compound, case, method, substitution energy [eV]
magnesium metagermanate ilmenite, "point defect Te_Mg, 1/8 substitution", MACE-MPA-0 (machine-learned potential), 7.65